Simulation summary

1. HI adsorbate on an ε-TaN(10$\bar{1}$1) slab with N termination: rev-vdW-DF2 (remark: some starts fell apart, so it may be short-lived) d(I_ads–Ta_surf), shortest 2.81 angstrom, length of the I–H bond in the adsorbed state 1.76 angstrom
2. SiI2 adsorbed on Si-terminated TaSi2(10-12): rev-vdW-DF2 (remark: some starts fell apart, so it may be short-lived) d(I_ads–Ta_surf), shortest 3.00 angstrom, shortest Si(adsorbate)–Si(surface) bond length 2.41 angstrom, d(Si_ads–Ta_surf), shortest 2.52 angstrom, longest I–Si bond in the adsorbed species 2.69 angstrom